| Crystal | Space group | Case | Theory | Result |
|---|---|---|---|---|
| CsPbBiCl₆ (11-20) | No. 149 | 14.6 Å slab | r²SCAN | ionization potential 7.06 eV |
| MgCdZn3Te5 | Cm | (010) surface, 8.8 Å film | GGA-PBEsol | theoretical smallest direct gap 1.857 eV |